DFT results

| Crystal | Symmetry | System | Functional | Result |
|---|---|---|---|---|
| Ba$_6$Bi$_3$O$_2$ | I4/mmm, no. 139 | - | r2SCAN meta-GGA | elastic constant C33 56.39 GPa; elastic constant C44 12.44 GPa; Poisson's ratio (Hill average) 0.310; longitudinal speed of sound in a polycrystal 2.907 km/s; transverse speed of sound in a polycrystal 1.525 km/s; elastic Debye temperature 152.3 K |
| Na$_4$BaAs$_2$ | R-3m, no. 166 | - | DFT (PBEsol) | volume 26.6 Å³/atom |
| TePCl | P3m1, no. 156 | cell parameters taken from TeAsCl | GLLB-SC | calculated band gap 1.55 eV |
| FeCo$_2$Ni | I-4m2, no. 119 | +1.6% (001) biaxial strain, out-of-plane dimension fixed | DFT (PBEsol) | net magnetic moment 1.59 μB/atom |
| Y$_2$CBrCl | Cm, no. 8 | ordered R3m structure | r²SCAN+D3(BJ) | volume 22.6 Å³/atom |
| CaHgAs | C2/m, no. 12 | - | HSE06 hybrid DFT | bulk modulus 49 GPa |
| Ba$_2$Pt$_2$Au$_2$BiAsSn$_2$ | Pm, no. 6 | - | DFT (PBEsol) | formation energy -0.72 eV/atom |
| LaZnGa | Ima2, no. 46 | - | HISS+SOC | calculated band gap 0.00 eV |